Formula; Symmetry; Case; Method; Remark; Energy relative to the P-1 order [meV/atom]
SnSiGe2O8; C2/m; C2/m ordering, 33% unlike pairs; LDA; doubtful: it includes the strain energy of another functional's geometry; 28.92